The (110) surface plane of Ca3LaGe2 in Pmc2_1, No. 26 (12.7 Å film) was studied in vdW-DF2, where its work function equals 2.8 eV.

The (11-20) surface plane of NiSnBi in R-3m, No. 166 (6.4 Å film) was studied in DFT-PBEsol, where its work function equals 4.5 eV.